MoZrSe4 (P-6m2) was studied in BEEF-vdW, where its elastic constant C44 equals 2.56 GPa and its Poisson's ratio (Hill average) equals 0.278.

Within SevenNet-l3i5 (machine-learned potential), LaPdAuZn (R3m) is found to have an elastic constant C44 of 22.00 GPa, a Poisson's ratio (Hill average) of 0.387, a longitudinal speed of sound in a polycrystal of 3.359 km/s, a transverse speed of sound in a polycrystal of 1.442 km/s and an elastic Debye temperature of 173.7 K.

TaK2FrO4 (I-42m) was studied in PET-MAD-S 1.6 (machine-learned potential), where its elastic constant C44 equals 6.81 GPa, its Poisson's ratio (Hill average) equals 0.377, its longitudinal speed of sound in a polycrystal equals 3.125 km/s, its transverse speed of sound in a polycrystal equals 1.389 km/s and its elastic Debye temperature equals 166.1 K.

Within PET-OMat-S (machine-learned potential), ordered Zr0.25Ti0.75Sb0.5P0.5 (P3m1) is found to have an elastic constant C44 of 102.7 GPa, a Poisson's ratio (Hill average) of 0.261, a longitudinal speed of sound in a polycrystal of 5.794 km/s, a transverse speed of sound in a polycrystal of 3.294 km/s and an elastic Debye temperature of 408.9 K.